At the HSE06 with spin-orbit coupling where it matters, averaged at 300 K level, CdSiN2 in Pna21 (carriers: holes) shows a ⟨mh*⟩ (HSE06) of 1.07 m0.
According to HSE06 with spin-orbit coupling where it matters, averaged at 300 K, over all directions, MgGa₂Te₄ in #82 has a ⟨mh*⟩ (HSE06) of 0.66 m0.
According to HSE06 with spin-orbit coupling where it matters, averaged at 300 K, over all directions, CH₃NH₃TlGe₂Cl₆ in #1 (carriers: holes) has a ⟨mh*⟩ (HSE06) of 0.55 m0.
At the HSE06 with spin-orbit coupling where it matters, averaged at 300 K, over all directions level, SrMg2As2 in Pnma shows a ⟨mh*⟩ (HSE06) of 0.88 m0.
According to HSE06 with spin-orbit coupling where it matters, averaged at 300 K, over all directions, Cu₂MgSiTe₄ in #121 has a ⟨mh*⟩ (HSE06) of 0.45 m0.
At the HSE06 with spin-orbit coupling where it matters, averaged at 300 K, over all directions level, CdBeTe₂ in #122 shows a ⟨mh*⟩ (HSE06) of 0.49 m0.
At the HSE06 with spin-orbit coupling where it matters, averaged at 300 K, over all directions level, Zn₃N₂ in #206 shows a ⟨mh*⟩ (HSE06) of 1.09 m0.
At the HSE06 with spin-orbit coupling where it matters, averaged at 300 K level, ZnAl₂P₂S in #31 shows a ⟨mh*⟩ (HSE06) of 0.49 m0.